First-principles data

| compound | symmetry | method | remark | magnetic moment per atom [μ_B/atom] |
|---|---|---|---|---|
| rhombohedral KNbB2O6 | R-3, no. 148 | r2SCAN+rVV10 | - | 0.0 |
| orthorhombic Mg8CaO9 | Immm, no. 71 | DFT (r2SCAN) | - | 0.0 |
| monoclinic VInCu2S4 | P2, no. 3 | DFT (r2SCAN) | - | 0.0 |
| monoclinic AuPdF5 | Cm, no. 8 | DFT (r2SCAN) | - | 0.0 |
| BaPd3Ge2 | Imma | DFT (r2SCAN) | - | 0.0 |
| orthorhombic NiCuO2 | Cmcm, no. 63 | DFT (r2SCAN) | - | 0.0 |
| rock-salt HoSe | - | DFT (r2SCAN) | 4f moments left out | 0.0 |
| MnNbBr6 | P-31m | r2SCAN+U | the magnetic order is undecided | 0.5 |
| tetragonal AgCsBr3 | I4/mmm, no. 139 | DFT (r2SCAN) | - | 0.0 |
| tetragonal Ta2HfYbGe2 | P4mm, no. 99 | DFT (r2SCAN) | the magnetic order is undecided | 0.2 |
| orthorhombic Sr5BaO6 | Cmmm, no. 65 | DFT (r2SCAN) | - | 0.0 |
| Cs2Ni(CN)3 | I-4 | DFT (r2SCAN) | - | 0.0 |
| orthorhombic VTlO3 | Pbcm, no. 57 | DFT (r2SCAN) | - | 0.0 |
| trigonal Zn3Na4Ge2P3 | P3m1, no. 156 | r2SCAN+rVV10 | - | 0.0 |
| scheelite-type ZnSrF4 | - | DFT (r2SCAN) | - | 0.0 |
| monoclinic AuLi2O2 | C2/m, no. 12 | DFT (r2SCAN) | - | 0.0 |